## Er-substituted m-phase Hf0.5Zr0.5O2 (P21/c) with an Er cation fraction of 6.25% and a compensating O-vacancy fraction of 1.56%, stress-free, one quasi-random Hf15Zr15Er2O63 cell
r2SCAN+rVV10 results
monoclinic angle: 99.2 degrees
volume per cation site: 35.09 Å³

## Zn-substituted m-phase Hf0.5Zr0.5O2 (P21/c) with a Zn cation fraction of 6.25% and a compensating O-vacancy fraction of 3.12%, stress-free, one quasi-random Hf15Zr15Zn2O62 cell
r2SCAN+rVV10 results
monoclinic angle: 99.4 degrees
volume per cation site: 34.57 Å³

## monoclinic (P21/c) Hf0.5Zr0.5O2 with Yb on 18.8% of the cation sites and compensating vacancies on 4.69% of the O sites, stress-free, one quasi-random Hf13Zr13Yb6O61 cell
r2SCAN+rVV10 results
remark: the monoclinic phase is strongly distorted
monoclinic angle: 98.4 degrees
volume per cation site: 35.33 Å³

## P21/c HfO2 co-doped with 12.5% Al and 6.25% Si on the cation sublattice, charge-compensated by vacancies on 3.12% of O sites, stress-free, one quasi-random Hf26Al4Si2O62 cell
r2SCAN+rVV10 results
monoclinic angle: 99.1 degrees
volume per cation site: 33.46 Å³